Calculated properties

LDA predicts that ordered GaSe₀.₅S₀.₅ (P6̄m2) (remark: doubtful: it includes the strain energy of another functional's geometry) has a ΔEf of -0.62 eV per atom.

PBE+U gives HgCo₅O₈ (mercury cobalt oxide) (F4̄3m) a ΔEf of -1.21 eV per atom.